Calculated properties

[HSE06] NaBaP [P-62m]: calculated band gap = 1.55 eV
[r2SCAN] HfPdAs [P-62m]: volume = 17.0 Å³/atom
[PBE] indium lead telluride InPb2Te [R-3m]: volume = 33.4 Å³/atom
[r2SCAN] zircon-type lanthanum phosphate, temperature: 300: lattice thermal conductivity in its best direction at 300 K by the Boltzmann equation in r2SCAN = 13.82 W/(m K), lattice thermal conductivity in r2SCAN at 300 K in the worst direction = 9.34 W/(m K), ratio of the lattice thermal conductivity in r2SCAN at 300 K in the best direction to that in the worst = 1.5, mean lattice thermal conductivity with one isotope of each element at 300 K by the Boltzmann equation in r2SCAN = 10.86 W/(m K), mean width of the phonons, as a share of their frequency, in r2SCAN at 300 K = 1.1 %, share of the lattice thermal conductivity that is tunnelling between modes at 300 K by the Boltzmann equation in r2SCAN = 2 %
[r2SCAN] intermetallic TiRu2Al2 [I4/mmm]: density = 7.21 g/cm³, energy above competing phases = -29 meV/atom, cohesive energy = 5.72 eV/atom, states at Fermi level = 0.01 per eV per atom
[HSE06] CsOH (cesium hydroxide) [Cmc2_1]: calculated least direct gap = 5.43 eV
[r2SCAN+rVV10] lithium zinc chloride LiZn2Cl5 [P2_1]: density = 2.81 g/cm³, energy above competing phases = 27 meV/atom, cohesive energy = 3.02 eV/atom
[r2SCAN+rVV10] Li7BaCd [P4/mmm]: energy of formation = -0.02 eV/atom
[PBEsol] TiGeTe [P4/nmm]: density = 7.32 g/cm³, states at Fermi level = 0.32 per eV per atom
[HSE06] CaNbO2F3 [Cc]: calculated band gap = 5.20 eV
[HSE06+D3] MoO3 [P21]: static permittivity = 17.1; vs experiment: MoO3 (Pnma): static permittivity 35 (298 K)
[r2SCAN] CaZnSn2P4 [I-4]: mean electron mass = 0.15 m_e
[r2SCAN] KPN2 [I-42d]: density = 3.29 g/cm³, energy above competing phases = -56 meV/atom, cohesive energy = 4.16 eV/atom
[HSE06] PbFCl-type lead fluoroiodide: calculated band gap = 2.63 eV
[r2SCAN] molybdenum rhenium oxide MoReO6 [P4/mmm]: density = 5.87 g/cm³, energy above competing phases = 39 meV/atom, cohesive energy = 5.66 eV/atom, states at Fermi level = 0.16 per eV per atom
[HSE06] AsTeI [Pnma]: calculated band gap = 1.20 eV
[PBEsol, on the structure from r2SCAN+rVV10] KGe5As5P2 [Pmc2_1]: electronic permittivity in PBEsol = 8.81
[HSE06] Li3YI6 (lithium yttrium iodide) [C2]: calculated least direct gap = 4.11 eV
[strained cells' stresses (r2SCAN)] zinc aluminum arsenide ZnAl2As4 [P2_1], temperature: 300, bands: hse06, carriers: holes, doping: 19: longitudinal modulus, as AMSET was given it = 116 GPa
[r2SCAN] yttrium titanium molybdenum oxide Y2Ti3MoO12 [P-1] (remark: without LO-TO splitting): top optical phonon = 907 cm-1
[HSE06, on the structure from r2SCAN, of the electrons alone, at long wavelengths] calcium scandium titanium oxide Ca3Sc2Ti3O12 [Ia-3d]: refractive index in HSE06 = 1.922, birefringence in HSE06 = 0.000
[HSE06] alpha-hafnium nitride iodide: calculated band gap = 2.60 eV
[PBEsol] intermetallic LaPt2Zn2 [I4/mmm]: energy of formation = -0.77 eV/atom
[DD-r2SCANH with spin-orbit coupling] calcium magnesium arsenide CaMg2As2 [P-3m1]: excess of the least direct gap over the band gap by DD-r2SCANH = 0.64 eV
[r2SCAN+rVV10] cesium beryllium hydride CsBeH3 [Pnma]: density = 2.90 g/cm³, energy above competing phases = 24 meV/atom, cohesive energy = 2.65 eV/atom
[r2SCAN] Na5As2H [P4mm]: energy of formation = -0.48 eV/atom
[HSE06 with spin-orbit coupling] scandium platinum arsenide ScPtAs [F-43m]: band gap by HSE06 with spin-orbit coupling = 0.23 eV, inversion energy by HSE06 (negative if inverted) = -0.68 eV
[r2SCAN] behierite (tantalum borate), temperature: 300, grain: 20: ratio of the best direction's lattice thermal conductivity to the worst's at 300 K by the Boltzmann equation in r2SCAN = 1.21, share of the lattice thermal conductivity that is tunnelling between modes at 300 K by the Boltzmann equation in r2SCAN = 1 %, share of the heat-carrying phonons' scattering that is by four-phonon collisions at 300 K by the Boltzmann equation in r2SCAN = 2 %
[r2SCAN] intermetallic Ir2ZnAl [Fm-3m]: resistivity at 300 K of a square wire 8 nm wide in r2SCAN = 13.3 μΩ cm
[r2SCAN] yttrium copper silicide Y2CuSi3 [P-6m2]: energy of formation = -0.71 eV/atom
[r2SCAN] Zr3AlC2 MAX phase: density = 5.61 g/cm³, energy above competing phases = 18 meV/atom, cohesive energy = 6.84 eV/atom, states at Fermi level = 0.26 per eV per atom; vs experiment: density 5.77 g/cm³ (theoretical density from lattice parameters)
[r2SCAN] CaMnAsH [R-3m] (remark: or more): hole mass in the heaviest direction = 50 mₑ